crystal & space group & case & theory & remark & formation enthalpy [eV] \\
\hline
HgMgI₄ & P2₁/m & neutral vacancy on the iodine sublattice (site 3 of 4), 24-atom cell, from the pure elements & PBE+D3 & doubtful: it includes the strain energy of another functional's geometry & 2.97 \\
GaIn₃P₂As₂ & Pmm2 & neutral vacancy on the arsenic sublattice (next to 4 In), 32-atom cell, from the pure elements & DFT (PBEsol) & - & 2.17 \\
MoWSi₄ & Pmmn & neutral interstitial boron, 24-atom cell, from the pure elements & MACE-MPA-0 (machine-learned potential) & - & 2.30 \\
In₃NAs₂ & P3m1 & neutral nitrogen-on-arsenic antisite defect (site 2 of 2), 24-atom cell, from the pure elements & DFT (PBE) & doubtful: it includes the strain energy of another functional's geometry & 0.13 \\
In₇PAs₆ & R3 & neutral phosphorus-on-indium antisite defect (site 2 of 3), 28-atom cell, from the pure elements & r²SCAN+D3(BJ) & doubtful: it includes the strain energy of another functional's geometry & 2.68 \\
PtZrSi₂ & Pmc2₁ & neutral vacancy on the zirconium sublattice, 32-atom cell, from the pure elements & PET-OMat-S (machine-learned potential) & doubtful: it relaxed to a cell whose proportions differ from the given one's by over 8% & 2.26 \\
AlIn₂Sc₃N₆ & P4mm & neutral vacancy on the indium sublattice (site 2 of 2), 48-atom cell, from the pure elements & DFT (PBE) & doubtful & 4.06 \\
AlGa₂PAs₂ & Imm2 & neutral vacancy on the phosphorus sublattice, 30-atom cell, from the pure elements & r2SCAN meta-GGA & doubtful: it includes the strain energy of another functional's geometry & 4.34 \\
SnSiO4 & Cmmm & neutral Li interstitial, 24-atom cell, from the pure elements & DFT-LDA & doubtful: it includes the strain energy of another functional's geometry & 0.20 \\
HgCdSeTe & P3m1 & neutral vacancy on the tellurium sublattice, 36-atom cell, from the pure elements & DFT-LDA & doubtful: it includes the strain energy of another functional's geometry & 2.93 \\
AlAg₂Mg & Fm3̄m & neutral silver-on-magnesium antisite defect, 32-atom cell, from the pure elements & DFT (PBE) & doubtful & 0.41 \\
LaSbTe & P4/nmm & neutral Sb-on-Te antisite, 24-atom cell, from the pure elements & DFT (PBEsol) & - & 1.65 \\
SnSi₂Ge₃ & I4̄m2 & neutral vacancy on the germanium sublattice (next to 4 Si), 54-atom cell, from the pure elements & SCAN & doubtful: it includes the strain energy of another functional's geometry & 3.02 \\
SnGeSi & P3m1 & neutral vacancy on the silicon sublattice (next to 4 Sn), 24-atom cell, from the pure elements & DFT (PBEsol) & - & 1.38 \\
IrTiSi & Pnma & neutral silicon-on-titanium antisite defect, 24-atom cell, from the pure elements & DFT (PBEsol) & - & 3.15 \\
BaPbF6 & R-3m & neutral F vacancy, under +1.6% of biaxial strain in the (0001) plane, 24-atom cell, from the pure elements & DFT (PBEsol) & - & 2.82 \\